Simulation summary

SiO2 layer on the (110) surface of silicon, Si vacancy (charge -1; spin moment 1 μB; 2.9 Å into the Si from the interface; nearest its centre are Si at 1.8 Å, Si at 2.1 Å and Si at 2.2 Å) in a stack by PBEsol on HSE06 geometries (remark: atoms' shifts narrowly missed their lab check; one small model of the interface) → initial-state Si 2p binding energy shift due to the defect, for a single atom 3.6 Å from the defect centre -0.28 eV, defect-induced initial-state Si 2p binding-energy shift averaged over 2 atoms 3.7 Å from the defect center -0.33 eV, defect-induced initial-state Si 2p binding-energy shift for one atom 3.8 Å from the defect center (lower-valued of 2 site types at that distance) -0.42 eV, defect-induced Si 2p XPS binding energy shift in the initial-state approximation, averaged over the 3 atoms forming the higher-valued of 2 sets located 3.8 Å from the center of the defect -0.31 eV, defect-induced Si 2p core-level binding energy shift (initial-state approximation, single atom at 3.9 Å from the defect centre, 3rd highest in value of 3 groups there) -0.44 eV, defect-induced Si 2p XPS binding energy shift in the initial-state approximation for an atom located 3.9 Å from the center of the defect, ranked 2nd of the 3 types there in descending order of value -0.32 eV
HfO2/SiO2 dielectric stack on the (001) surface of Si0.75Ge0.25 constrained in plane to the Si lattice constant, Si dangling bond (backed by one Ge, one O and one Si) with added O (charge +1; 0.2 Å into the Si0.75Ge0.25 from the Si0.75Ge0.25/SiO2 interface at the channel's upper face; nearest its centre are O at 0.8 Å, Si at 0.8 Å and O at 2.0 Å) in a stack by PBEsol on HSE06 geometries (remark: atoms' shifts narrowly missed their lab check; one small model of the interface; the alloy is an ordered stand-in; the defect has rebonded away from its first site) → initial-state Si 2p binding energy shift due to the defect, for a single atom 0.8 Å from the defect centre 1.59 eV, initial-state O 1s binding energy shift due to the defect, for a single atom 2.0 Å from the defect centre 0.46 eV, initial-state O 1s binding energy shift due to the defect, for a single atom 2.3 Å from the defect centre 2.36 eV, initial-state Ge 2p binding energy shift due to the defect, for a single atom 2.4 Å from the defect centre 0.74 eV, initial-state Si 2p binding energy shift due to the defect, for a single atom 2.7 Å from the defect centre 0.44 eV, initial-state O 1s binding energy shift due to the defect, for a single atom 3.0 Å from the defect centre 0.51 eV